Simulation summary

crystal & space group & system & theory & remark & result \\
\hline
diamond cubic silicon & Fd$\bar{3}$m, cubic & substitutional antimony dopant neighboring a substitutional gold dopant, charge -1, spin 1/2, about Cs symmetry, nucleus: Au with 3 Si at 2.35 to 2.37 Å and 1 Sb at 2.64 Å, part of the defect and with the most spin & PBEsol on HSE06 geometries & transition-metal guests' couplings missed their lab check; the orbital term is left out, and may be large & ¹⁹⁷Au isotropic hyperfine coupling constant -14.7 MHz; gold-197 anisotropic hf parameter b (A∥ = a + 2b) 15.7 MHz \\
BAs (F-43m) with Ge on 3.12% of the As sites (1.1×10²¹ cm⁻³) & - & periodic array of neutral dopants, at the undoped r2SCAN lattice, no spin-orbit coupling & LAK on r2SCAN geometries & not checked against measurements & impurity potential seen by holes 0.48 eV from E$_{V}$ at a crystal momentum transfer of 0.66 Å⁻¹ (rms matrix element × V$_{cell}$) 59 eV Å³ \\
alpha-Al2O3 & R-3c & F on O's site next to Zr on Al's site, in its lowest form at each charge & r2SCAN & the supercell may bias an open shell's anisotropy; not checked against measurements & biaxial strain coefficient of the formation energy ((001) plane, tensile strain positive) in charge state -1, Fermi energy at the valence-band maximum -555 meV/%; strain sensitivity of the defect formation energy under [100] uniaxial tensile stress, signed minimum over orientations (q = -1, Fermi level at VBM) -238 meV/%; formation energy change per unit tensile strain under [100] uniaxial stress, highest value over orientations, q = -1, E$_{F}$ at the valence band maximum -127 meV/% \\
bare Pt(111) & - & ordered monolayer of the alcohol C8H18O (R-OH → RO* + ½ H2, R = octyl) & rev-vdW-DF2 & this kind of calculation missed its lab check & molecular areal density of lowest energy per molecule (candidates 3.75, 4.28 and 5) 3.75 molecules/nm² \\
α-cristobalite SiO$_{2}$(101) slab terminated by 2.4 Me3SiO and 2.4 OH groups per nm² of surface & - & Cl atom (bonded to Sn; Cl-Sn 2.34 Å) of intact adsorbed SnCl4, surface coverage 0.61 nm⁻² & r2SCAN+rVV10 & one of several forms of this termination & height above the topmost non-hydrogen atom of the adsorbate-free surface 1.1 Å \\
a bilayer of ZrSSe (Se-Zr-S from the bottom) on SnSe2 with its upper layer shifted 5/6 of the cell's long diagonal from AbC CbA stacking & - & sites lettered from the bottom, anions in capitals, strained to a common lattice, AbC AcB is at 1/3 & r2SCAN+rVV10 & not checked against measurements & relative stacking energy (AbC AcB set to zero) 38.12 meV per unit cell; interlayer gap Δz between the interfacial atomic planes 3.494 Å; potential step ΔV (upper minus lower vacuum) 3.3 mV \\
outward O diffusion step at the CoAl(110) surface terminated by Al and Co & - & most weakly bound atom of a 10.3 atoms/nm² O adlayer (7 per cell), the rest remaining adsorbed, from its most stable site at a depth of 2.15–4.3 Å to its most stable subsurface site within 2.15 Å of the surface & BEEF-vdW on rescaled rev-vdW-DF2 geometries & not checked against measurements; magnetic, but relaxed without spin; not the effective barrier, as the route passes a lower minimum that would trap the atom & transition-state energy relative to the initial state, excluding zero-point energy 0.13 eV \\
w-ZnO:Mn with Mn at 25% of cation sites & - & zero stress, single Zn$_{36}$Mn$_{12}$O$_{48}$ SQS, homogeneous polarization switching via the nonpolar h-BN-like phase & r2SCAN & not checked against measurements; an electronic state is unsure; a structure has almost no gap, so the k-mesh may be too coarse & switching barrier E$_{b}$ 91.6 meV per formula unit; E$_{reversed}$ − E$_{initial}$ (dopants fixed in place) 0.1 meV per formula unit \\
3C-SiC & F-43m & Mg on Si's site, net spin 1 μB at charge -1 and 0 μB at charge -2 & HISS & such values missed their lab check & full width at half maximum of the emission band at 0 K for electron capture at charge -1 0.48 eV; spectral width of the emission at T = 0 K (h⁺ capture, initial q = -2) 0.43 eV \\
the reaction MoCl4* → MoCl3* + Cl* on Mo(321) precovered with 5.4 Si per nm² & - & 1.11 nm² cell & optB88-vdW//rev-vdW-DF2 & the same calculation in rev-vdW-DF2 missed its lab check on clean surfaces' barriers & E$_{TS}$ relative to the gas-phase reactant -3.67 eV; ΔE$_{TS}$ relative to the clean surface (gas-phase reference for both) 2.16 eV \\
cubic scandium oxide & - & vacancy on the scandium sublattice, Sc site type: 6 × O at mean 2.12 Å, spin polarization 1 μB at q = -2 and 0 μB at q = -3 & HSE06 + one-dimensional multiphonon theory & one charge is never the lowest (negative U); the carrier changes its orbital on the way; from an extrapolated curve; other routes probably dominate; such values missed their lab check badly, and real capture can be far faster & hole capture cross-section σ$_{p}$ at 300 K via direct multiphonon emission, defect charge q = -3 before capture 2.7e-15 cm²; hole capture cross-section σ$_{p}$ at 150 K via direct multiphonon emission, defect charge q = -3 before capture 5e-15 cm²; hole capture cross-section σ$_{p}$ at 450 K via direct multiphonon emission, defect charge q = -3 before capture 2e-15 cm²; hole capture coefficient C$_{p}$ at 300 K by direct multiphonon capture, initial charge state -3 1.2e-08 cm³/s; thermal activation energy of σ$_{p}$ near 300 K, hole capture by the defect in charge state -3 -0.02 eV \\
beta-Ga2O3 & C2/m & Mo on Ga's site, on the Ga site with 6 O neighbours at a mean 2.00 Å, net spin 1 μB at charge +2 and 2 μB at charge +1 & HSE06 & - & generalized coordinate change ΔQ, charge states +2/+1 1.79 amu^½ Å; maximum ionic displacement between the +2 and +1 charge states 0.12 Å \\
a-HfO$_{2}$-coated a-InGaZnO$_{4}$ & - & O atom (bonded to 3 Hf at 2.02 to 2.15 Å; 0.5 Å from the defect's centre; 2.3 Å into the amorphous HfO2 from the interface) at an O vacancy (charge +2; 1.9 Å into the amorphous HfO2 from the interface) in a stack & PBEsol ΔSCF on HSE06 geometries & atoms' shifts narrowly missed their lab check; one small model of the interface; includes a wider rearrangement of the stack; atoms move off their sites; the defect has rebonded away from its first site & O 1s chemical shift relative to the same atom in the absence of the defect 0.98 eV; O 1s ΔBE, initial-state part (with defect minus without, same atom) 0.94 eV; final-state contribution to the O 1s core-level shift relative to the same atom without the defect 0.04 eV \\
Si0.5Ge0.5(100)-(2×1), with one H on each dimer atom & - & etch step (*Ge)2(*SiH)Ge• + SF6(g) → (*Ge)2(*SiH)GeF + SF5(g) (the dangling bond taking F from SF6), 1.22 nm² cell & r2SCAN+rVV10 & one random arrangement of the alloy & zero-point vibrational energy (ZPVE) correction to the barrier height from the adsorbed state -0.10 eV; ZPE(TS) − ZPE(separated reactants) -0.10 eV; ΔE$_{ZPE}$ of adsorption into the pre-reaction state 0.01 eV; ΔE$_{ZPE}$ (separated reactants → separated products) -0.10 eV \\
NiCl adsorbed on (111)-oriented, Ni/Si-terminated NiSi after prior adsorption of 3.5 N(CH$_{3}$)$_{2}$ per nm² & - & simulation cell of 1.16 nm² in the surface plane & r2SCAN+rVV10//rev-vdW-DF2 & the same calculation in rev-vdW-DF2 missed its lab check on clean surfaces & formation energy with Ni(s), HCl(g) and H$_{2}$(g) as reference states -1.60 eV; change in E$_{ads}$ with respect to the pristine surface (positive = less strongly bound) 0.45 eV \\
InGaAs2 & - & recoiling In atom, CuAu-ordered zinc blende structure, bonded to 4 As, 144-atom cell at 0 K, kicked along [0.59 -0.24 1], 47° from pointing at a bonded neighbour, on a line that passes 1.1 Å from the As atom 4.7 Å ahead, one trajectory after a recoil of 13.1 eV & RPBE on r2SCAN geometries & not checked against measurements & trajectory's peak potential energy above that of the defect-free crystal 9.42 eV \\
interstitial O near the interface of Al2SiO5 on GaN(0001) & - & 5.4 Å into the GaN from interface 2, the N face, (000-1), of GaN against Al2SiO5, bonded to 4 Ga at charge +2, bonded to 3 Ga at charge -2, Fermi level at the VBM of GaN, against O2 molecules & HSE06 & one site in one model; includes a wider rearrangement of the stack; the defect moves or rebonds away from this site; not checked against measurements & formation energy (q = +2) -1.25 eV; formation energy (q = +1) 0.24 eV \\
tetragonal GaAlSb$_{2}$ (gallium aluminum antimonide) & P$\bar{4}$m2, tetragonal & zirconium-for-aluminum substitution, ordered alloy & r2SCAN+rVV10 with HSE06 band edges & such peaks were too low in GaN; this method missed its lab check on levels & photoluminescence peak energy for radiative recombination of a valence-band hole with the defect in charge state 0 0.61 eV \\
gallium zinc oxide (amorphous, 1 Ga per 2 Zn) & - & O atom (bonded to 1 Ga and 3 Zn; 3.20 Å from the defect) at interstitial H (charge -1; as H on metal; nearest metals Zn at 1.6 Å, Zn at 1.7 Å, Ga at 2.7 Å, Zn at 3.0 Å and Ga at 3.5 Å) & r2SCAN & such values missed their lab check; a learned potential made the glass; usually not the lowest form at this charge; includes a lasting rearrangement of the glass & ¹⁷O quadrupolar coupling constant C_Q 2.68 MHz; quadrupolar asymmetry parameter η$_{Q}$ 0.84 \\
Ti at a Mo site of the coincidence interface joining the (110) face of tetragonal MoSi$_{2}$ to the (0001) face of β-Si$_{3}$N$_{4}$ & - & substitution at the most compressed Mo site, coverage one solute per 0.53 nm², 3 and 1 surface cells matched, relative rotation 29.9°, Si$_{3}$N$_{4}$ strained 3.1% and 2.8% & r2SCAN & not checked against measurements; an idealized interface, with no sites tried inside the Si3N4 & solute segregation energy, referenced to a substitutional site in bulk MoSi$_{2}$ (negative values favour segregation) 0.03 eV \\
a-HfO$_{2}$-coated a-In$_{3}$GaZn$_{2}$O$_{8}$ & - & O atom (bonded to 3 Hf at 2.13 to 2.23 Å; 2.4 Å from the defect's centre; 2.5 Å into the amorphous HfO2 from the interface) at an O vacancy (charge 0; 0.4 Å into the amorphous HfO2 from the interface) in a stack & PBEsol ΔSCF on HSE06 geometries & atoms' shifts narrowly missed their lab check; one small model of the interface & O 1s chemical shift relative to the same atom in the absence of the defect -0.07 eV; O 1s ΔBE, initial-state part (with defect minus without, same atom) -0.11 eV; final-state contribution to the O 1s core-level shift relative to the same atom without the defect 0.04 eV \\
reaction Ir(hfac)(CO)2* → Ir(CO)2* + hfac* on Ir(111) precovered with 5.6 NH per nm² & - & 1.61 nm² cell, hfac: hexafluoroacetylacetonate & optB88-vdW//rev-vdW-DF2 & the same calculation in rev-vdW-DF2 missed its lab check on clean surfaces' barriers; the layer rearranges into a lower form than its reference; the layer has a lower arrangement that the search missed; the barrier may be too high, as the path starts above the reactants' lowest state; counts from the reactant's rearranged layer; the top may be too high, as its layer is in a higher form than the reactant's; the search may have missed a lower arrangement of the layer & barrier height from the adsorbed reactant to the transition state 1.73 eV \\
single interstitial Rh atom in a-ZrO$_{2}$ & - & defect charge 0, energetically preferred site of each cell, arithmetic mean over cells & r2SCAN & not checked against measurements; a learned potential made the glass & solution energy with respect to elemental bulk Rh 2.29 eV; solution energy referenced to the isolated Rh atom -3.12 eV \\
Sn on Ti's site in amorphous Ti38B25N37 & - & mean over sites & r2SCAN & not checked against measurements; a learned potential made the glass; some hops don't start from their lowest state; sites were chosen for an easy hop of the host's atom & E$_{m}$ into a neighbouring V_Ti 0.23 eV \\